[rev-vdW-DF2] SiI2N(C(CH3)(NCH3))(CH3) on CoSi2(110) with mixed Co–Si termination (remark: this method missed its lab check; some starts fell apart, so it may be short-lived): formation energy with gas-phase CH4, NH3, SiH4, HI and H2 molecules as reference = 0.11 eV
[r2SCAN-D4/SMD//B3LYP-D4] H3PO4-induced Si–C bond scission in SiF3–CH3 (low-k OSG cluster model) in water, 3 extra explicit H2O, [etchant] = 1 M, associative pathway (remark: this method missed its lab check; the change with temperature is unreliable): log10 of the per-bond transition state theory rate in s⁻¹ at 80 °C in 1 M etchant = -9.6, log10 of the per-bond transition state theory rate in s⁻¹ at 160 °C in 1 M etchant = -7.5
[optB88-vdW//r2SCAN+rVV10] Ru(0001) (clean surface), tetrakis(tert-butoxo)hafnium adsorbed on a full inhibitor layer of trimethoxy(propyl)silane (bound by Si(nPr)(OMe)3 → SiC6H15O3* + ½ H2; 1.9 per nm²), less one molecule per cell,, 1.57 nm² supercell (remark: not checked against measurements): molecular adsorption energy (negative if bound) = -1.53 eV
[DD-PBE0] substitutional N on the O site in amorphous In-Zn-O (In:Zn = 1:2), O site with Zn–O = 1.88 Å and In–O = 2.03, 2.05 Å before defect formation (remark: a learned potential made the glass; not checked against measurements, and a related check on crystals missed; one site in one model): (−/+) level's depth below the conduction band minimum = 1.03 eV, (−/+) level relative to the valence band maximum = 1.66 eV
[DFT (r2SCAN)] substitutional N on the O site in amorphous In-Ga-O (In:Ga = 2:1), charge -1, as a nitride ion, with N bonded to In at 2.10 Å, In at 2.13 Å, In at 2.14 Å, In at 2.16 Å (remark: a learned potential made the glass): ω_max of the defect (harmonic, host fixed) = 665 1/cm, Bader partial charge on that nitrogen = -1.53 e
[r2SCAN-D4//ωB97X-D3(BJ)] the gas-phase dissociative electron attachment e⁻ + POF2 → PF2⁻ + O (remark: not checked against measurements): E_th (thermochemical, 0 K) = 4.74 eV
[DFT (r2SCAN)] amorphous In-Ga-Zn oxide (In:Ga:Zn = 1:3:2), In atom (bonded to 5 O; 2.66 Å from the defect) at interstitial H (charge +1; as a hydroxyl; nearest metals Zn at 2.4 Å, Zn at 2.5 Å, Ga at 2.6 Å, Zn at 2.7 Å and In at 2.7 Å) (remark: not checked against measurements; a learned potential made the glass; without the cell's charged background, about 0.2 eV higher per unit of positive charge; with the core hole its sign may differ): initial-state In 1s core-level shift (CLS) from the mean In binding energy in the defect-free film = 0.00 eV, initial-state In 1s core-level shift (CLS) from the same atom's binding energy in the pristine structure = 0.11 eV
[ωB97M-V//ωB97X-D3(BJ)] gaseous TaCl2I, name: dichloroiodotantalum (remark: not checked against measurements; a ground state's spin is unsure): IP_vert = 7.63 eV, adiabatic ionization energy (AIE) = 7.43 eV, EA_ad = 1.63 eV
[rev-vdW-DF2] solid C2H8Br2Si2 (SMILES Br[SiH2]CC[SiH2]Br), 4-formula-unit primitive cell of the Pbca molecular solid: average Si–Br bond length = 2.276 Å, average Si–C bond length = 1.875 Å, smallest intermolecular Br–Si separation = 3.65 Å, smallest intermolecular Br–H separation = 3.11 Å, smallest intermolecular Br–Br separation = 3.80 Å
[transition-state theory on rev-vdW-DF2//r2SCAN+rVV10] W(110) (clean surface), reaction MoCp2H2 → MoH(C5H5)2* + H* (MoCp2H2 = bis(cyclopentadienyl)dihydridomolybdenum) at a full inhibitor layer of butanethiol (bound by BuSH → C4H9* + S* + ½ H2; 2.7 per nm²), A = 1.48 nm², P = 10 Pa (remark: not checked against measurements; a spectator ligand has slipped on or left its metal; an unconfirmed saddle; assumes that the H is carried off; the inhibitors move aside, over an unknown barrier; the top may be a constrained point on the way into the layer; with estimated vibrations): log10 of the net turnover frequency in s⁻¹ at 150 °C, neglecting competing reactions = -1.5, log10 of the net turnover frequency in s⁻¹ at 250 °C, neglecting competing reactions = -1.4, log10 of the net turnover frequency in s⁻¹ at 350 °C, neglecting competing reactions = -1.3
[r2SCAN-D4//PBE0-D3(BJ)] gas-phase reaction BMe3(CO) → BMe3 + CO (remark: this method missed its lab check): BDE_298 = 35.4 kJ mol⁻¹
[HSE06-D3(BJ)//r2SCAN+rVV10] defective α-AlF3(01-12) surface with one AlF3 added as an ad-unit, ligand transfer F* + Si(CH3)4 → CH3* + SiF(CH3)3, which hands CH3 to the added Al atom (originally bonded to 5 F), 1.92 nm² surface cell (remark: r2SCAN+rVV10 missed its lab check on barriers; a higher saddle may lie on the way; the barrier may be largely the molecule's release from another site; the product has a lower form): overall activation barrier including product desorption (maximum energy increase from any state to a subsequent one) = 1.55 eV